DFT results

compound, symmetry, functional, remark, total magnetic moment per atom [μB per atom]
RuCrF8, P-1, r²SCAN+rVV10, -, 0.00
BaYAgTe3, Cmcm, r2SCAN meta-GGA, -, 0.00
GaTaO4, I41md, r²SCANh, -, 0.00
Ca2Ir, Cmce, r2SCAN meta-GGA, -, 0.00
L12 TaCo3, Pm-3m, r2SCAN meta-GGA, -, 0.46
Li2Ca3, R-3m, r²SCAN+rVV10, -, 0.00
VTi2H6, P-3m1, DFT (PBE), -, 0.00
HoPaO4, P4/mmm, r2SCAN meta-GGA, 4f moments left out, 0.00